Calculated properties

Calculations on the (101) surface plane of chalcopyrite CdSnP₂ with r²SCAN yield a surface energy per unit area of 0.69 J m-2. With r²SCAN, we obtain for the (102) surface of AgHg2BSe4 [I-4] a surface energy per unit area of 0.18 J m-2. Calculations on the (101) surface plane of perovskite SrHfS₃ [Pnma] with r2SCAN+rVV10 yield a surface energy per unit area of 0.84 J m-2. Calculations on the (101̄0) surface plane of 8H hexagonal BaMnO₃ with r2SCAN+U yield a surface energy per unit area of 0.82 J m-2. Calculations on the (101̄0) surface plane of Cu₃Mg₂AsO₆ [R3̄c] with r²SCAN yield a surface energy per unit area of 1.27 J m-2. Calculations on the (011) surface plane of AgTaWO₆ [Ima2] with r2SCAN+rVV10 yield a surface energy per unit area of 0.75 J m-2. With r2SCAN+rVV10, we obtain for the (001) surface plane of Sr₂NbN₃ [C2/c] a surface energy per unit area of 1.11 J m-2. With r2SCAN+rVV10, we obtain for the (041) surface of CsNdCdTe3 [Cmcm] a surface energy per unit area of 0.38 J m-2.